Computed values

DFT-r2SCAN gives MnSnTaS6 in P3m1, no. 156 a net magnetization of 0.3 μB per atom.
DFT-PBEsol gives Cu2NiO2 in P-3m1, no. 164 a net magnetization of 0.2 μB per atom.
DFT-r2SCAN predicts that Ti3Ni2Ga in P4/mmm, no. 123 (lattice parameters set to Sc3Ni2Ga values) has a net magnetization of 0.6 μB per atom.
DFT-PBEsol gives TaZrCrRu in P4mm a net magnetization of 0.1 μB per atom.